1. Sc3InN4 in C2/m, #12, C2/m order with 42% unlike pairs: DFT (PBE) relative energy vs. the C2/m ordering with 46% heteroatomic pairs 4.573 meV/atom
2. Hf4CN3 in I4/mmm, #139: SCAN (remark: doubtful: it includes the strain energy of another functional's geometry) relative energy vs. the C2/m ordering with 46% heteroatomic pairs -0.049 meV/atom